We ran r2SCAN+rVV10 on a single Zr adatom at a type-A step edge (square microfacet) of Cu(111) (remark: the adatom is metastable, as it's lower once it enters or rearranges the surface) and found that its minimum Cu distance at the step's foot is 2.54 Å, its Bader atomic charge at the step foot is 1.31 e and its magnitude of the Hirshfeld spin moment at the step's foot is 0.00 μB.